With transition-state theory on rev-vdW-DF2//r2SCAN+rVV10 (no better than guessing on published processes), we obtain for the initial uptake of tetrakis(ethylmethylamido)hafnium with no inhibitor on disordered RuO2 layer on Ru(0001), with 3.8 OH per nm² (a model of ruthenium's native oxide) versus amorphous SiO2 with 4.1 OH per nm² (precursor at 10 Pa) (remark: this method missed its lab check on sticking probabilities; first steps on ideal surfaces, not a film's selectivity; one patch of a glass that a learned potential made; the slab has a lower form; this approach missed its lab check on selectivity; uptake on SiO2 may be too high; uptake on oxidised Ru may be too high) a log₁₀ of the uptake selectivity ratio, oxidized Ru over SiO₂, at 150 °C of 0.0, a log₁₀ of the uptake selectivity ratio, oxidized Ru over SiO₂, at 250 °C of 0.0 and a log₁₀ of the uptake selectivity ratio, oxidized Ru over SiO₂, at 350 °C of 0.0.